Computed values

We ran PBEsol on calcium lanthanum ruthenium germanide (CaLaRu4Ge4) in P4/mmm (remark: without LO-TO splitting) and found that its highest phonon wavenumber at q = 0 (without LO–TO splitting) is 289 cm^-1.
We ran PET-OMat-S (machine-learned potential) on iron platinum nickel silicide (Fe2PtNiSi4) in Amm2 (remark: without LO-TO splitting) and found that its highest phonon wavenumber at q = 0 (without LO–TO splitting) is 426 cm^-1.
We ran PBEsol on intermetallic V7Cu in Im-3m (remark: without LO-TO splitting) and found that its highest phonon wavenumber at q = 0 (without LO–TO splitting) is 309 cm^-1.
We ran MACE-MPA-0 (machine-learned potential) on intermetallic Pd2AuSn in P4/mmm (remark: without LO-TO splitting) and found that its highest phonon wavenumber at q = 0 (without LO–TO splitting) is 171 cm^-1.
We ran PET-OMat-S (machine-learned potential) on intermetallic Mn3FeNi4 in P4/mmm (remark: without LO-TO splitting) and found that its highest phonon wavenumber at q = 0 (without LO–TO splitting) is 256 cm^-1.
When C7H5AtO2 in P21 is calculated with rVV10 (remark: without LO-TO splitting), the highest phonon wavenumber at q = 0 (without LO–TO splitting) is 3104 cm^-1.
We ran HSE06+D3(BJ) on AgSbS16F6 in C2/c (pressure: 1 GPa) (remark: without LO-TO splitting) and found that its highest phonon wavenumber at q = 0 (without LO–TO splitting) is 660 cm^-1.
We ran PET-OMat-S (machine-learned potential) on Hg3Sn2Se5 in I4/mmm (remark: without LO-TO splitting) and found that its highest phonon wavenumber at q = 0 (without LO–TO splitting) is 130 cm^-1.